Simulation summary

According to optB86b-vdW, SF₇B in P2₁3 has a formation enthalpy of -2.26 eV atom⁻¹. When SF7B (phase not stated) is measured, the formation enthalpy is -2025 kJ/mol (298 K). According to r2SCAN, from the optical spectrum, AuCs₉O in Cmmm (wavelength: 633, thickness: 10) has a Drude plasma energy ħω_p of 1.67 eV.